Calculated properties

DFT (r2SCAN) run on Si dangling bond (backed by three Si) near the interface of HfO2/nitrided SiO2 on Si(001), 1.1 Å into the Si from interface 1, the upper (001) face of Si against SiO2 (remark: one site in one model; the same calculation in HSE06 failed its lab check) finished: transition level above valence band of Si (+1/0) = 0.11 eV, transition level above valence band of Si (0/-1) = 0.47 eV